r²SCAN predicts that Ti14Sn2O3 (C2/m) (remark: the crystal is unstable) has an energy liberated by reaction with solid Al of 1.13 eV per Al atom.